compound; symmetry; system; theory; core-level binding energy referenced to the VBM [eV]; XPS binding energy shift [eV]; initial-state CLS [eV]; final-state part of the XPS binding energy shift [eV]
tetragonal ordered MgSn₀.₅Si₀.₅P₂; I4̄, #82; inner-shell 2p electrons of Si atoms, reference: silicon, in space group 227; DFT-r2SCAN; 99.56; 0.77; 0.50; 0.27